Calculated properties

Formula; Symmetry; Theory; Density [g/cm³]; Energy above competing phases [meV/atom]
PrInTe2; R-3m; r2SCAN+rVV10; 6.00; 50